gas-phase ligand-exchange reaction WH2Cl3 + BH3 → WH3Cl2 + BH2Cl / collision-limit rate theory on ωB97M-V//ωB97X-D3(BJ) (remark: not checked against measurements; no saddle was found, and the real rate may be far lower; a structure keeps a stray imaginary mode; strong spin-orbit coupling is left out) / log₁₀ of an upper limit to the reaction efficiency per collision at 100 °C in the high-pressure limit: -0.5 / log₁₀ of an upper limit to the reaction efficiency per collision at 200 °C in the high-pressure limit: -0.4 / log₁₀ of an upper limit to the reaction efficiency per collision at 300 °C in the high-pressure limit: -0.4 / log₁₀ of an upper limit to the reaction efficiency per collision at 400 °C in the high-pressure limit: -0.3
HfH2Cl2 + H2 → HfH3Cl + HCl (gas-phase protonolysis) / collision-limit rate theory on ωB97M-V//ωB97X-D3(BJ) (remark: this method missed its lab check on rates; no saddle was found, and the real rate may be far lower) / log₁₀ of an upper limit to the reaction efficiency per collision at 100 °C in the high-pressure limit: -28.2 / log₁₀ of an upper limit to the reaction efficiency per collision at 200 °C in the high-pressure limit: -22.1 / log₁₀ of an upper limit to the reaction efficiency per collision at 300 °C in the high-pressure limit: -18.2 / log₁₀ of an upper limit to the reaction efficiency per collision at 400 °C in the high-pressure limit: -15.4
the gas-phase ligand exchange ScCl3 + In(CH3)3 → Sc(CH3)Cl2 + In(CH3)2Cl / collision-limit rate theory on ωB97M-V//ωB97X-D3(BJ) (remark: not checked against measurements; no saddle was found, and the real rate may be far lower; the pair may be trapped as a complex) / log₁₀ of an upper limit to the reaction efficiency per collision at 100 °C in the high-pressure limit: -6.6 / log₁₀ of an upper limit to the reaction efficiency per collision at 200 °C in the high-pressure limit: -5.0 / log₁₀ of an upper limit to the reaction efficiency per collision at 300 °C in the high-pressure limit: -4.0 / log₁₀ of an upper limit to the reaction efficiency per collision at 400 °C in the high-pressure limit: -3.3
the gas-phase protolysis In(NH2)F2 + NH3 → In(NH2)2F + HF / collision-limit rate theory on ωB97M-V//ωB97X-D3(BJ) (remark: this method missed its lab check on rates; no saddle was found, and the real rate may be far lower; the pair may be trapped as a complex) / log₁₀ of an upper limit to the reaction efficiency per collision at 100 °C in the high-pressure limit: -6.2 / log₁₀ of an upper limit to the reaction efficiency per collision at 200 °C in the high-pressure limit: -4.9 / log₁₀ of an upper limit to the reaction efficiency per collision at 300 °C in the high-pressure limit: -4.0 / log₁₀ of an upper limit to the reaction efficiency per collision at 400 °C in the high-pressure limit: -3.4